First-principles data

compound; space group; functional; stiffness matrix element C46 [GPa]
Zn3In2F8; C2/m; r2SCAN+rVV10; -3.9